Simulation summary

At the DFT (r2SCAN) level, Sr2Mg2Zn15 [R-3m] shows a mean Bader basin volume (Sr) of 18.6 Å³, a mean Bader basin volume (Mg) of 6.6 Å³ and a mean Bader basin volume (Zn) of 18.3 Å³. At the r2SCAN+rVV10 level, SrMgBi2 [P4/nmm] shows a mean Bader basin volume (Sr) of 21.5 Å³, a mean Bader basin volume (Mg) of 7.9 Å³ and a mean Bader basin volume (Bi) of 48.5 Å³. According to DFT (r2SCAN), K4SnO4 [P-1] has a mean Bader basin volume (K) of 20.6 Å³, a mean Bader basin volume (Sn) of 14.9 Å³ and a mean Bader basin volume (O) of 20.0 Å³. At the DFT (r2SCAN) level, ErRhGe [Pnma] shows a mean Bader basin volume (Er) of 15.3 Å³, a mean Bader basin volume (Rh) of 20.8 Å³ and a mean Bader basin volume (Ge) of 18.5 Å³. According to DFT (r2SCAN), V2MnIr2CuAl2 [P-4m2] has a mean Bader basin volume (V) of 9.6 Å³, a mean Bader basin volume (Mn) of 12.3 Å³, a mean Bader basin volume (Ir) of 25.5 Å³, a mean Bader basin volume (Cu) of 13.2 Å³ and a mean Bader basin volume (Al) of 5.7 Å³. According to DFT (r2SCAN), CsRbMgPb [Ama2] has a mean Bader basin volume (Cs) of 46.0 Å³, a mean Bader basin volume (Rb) of 36.9 Å³, a mean Bader basin volume (Mg) of 23.2 Å³ and a mean Bader basin volume (Pb) of 81.1 Å³. At the r2SCAN+U level, FeTiF6 [P-1] shows a mean Bader basin volume (Fe) of 9.5 Å³, a mean Bader basin volume (Ti) of 6.5 Å³ and a mean Bader basin volume (F) of 15.0 Å³. According to DFT (r2SCAN), Tb4HfAl15 [R-3m] has a mean Bader basin volume (Tb) of 17.4 Å³, a mean Bader basin volume (Hf) of 17.9 Å³ and a mean Bader basin volume (Al) of 19.0 Å³.